According to rev-vdW-DF2, the reaction Si3H8* → SiH3SiH2SiH2* + H* on Si-terminated PtSi(011) (axes b < a < c) precovered with 3.8 CH3 per nm² (1.58 nm² cell) has a Si-H bond length in the transition state (breaking bond) of 1.71 Å, a magnitude of the imaginary frequency at the transition state in the rigid-slab approximation of 265 cm^-1, a net Bader charge of the adsorbate at the transition state of -0.28 e and a ZPE difference between transition state and initial state of -0.05 eV.